DFT results

1. HfO2 in Pca21, Sc on Hf's site, in its lowest form at each charge: DD-r2SCAN (remark: not checked against measurements) lowest principal value of the elastic dipole (positive if it expands the crystal) (charge -1, Fermi level at the valence band top) -0.8 eV, middle principal value of the elastic dipole (positive if it expands the crystal) (charge -1, Fermi level at the valence band top) 2.4 eV, highest principal value of the elastic dipole (positive if it expands the crystal) (charge -1, Fermi level at the valence band top) 2.9 eV